* Ti2Co2CuAl5 (space group P4/mbm): r²SCAN unscreened Drude plasma frequency ħω_p 2.34 eV, smallest principal Drude plasma energy ħω_p 2.27 eV, lowest volume plasmon energy Ep 16.91 eV, plasmonic figure of merit −ε′/ε″ at 633 nm 0.15, solar-weighted absorptance of an optically thick sample 41 %, luminous transmittance of a 10 nm thick film 23 %
* B2GeO8Sm2 (space group Pbcn): r²SCAN conduction-band effective mass 0.76 m_0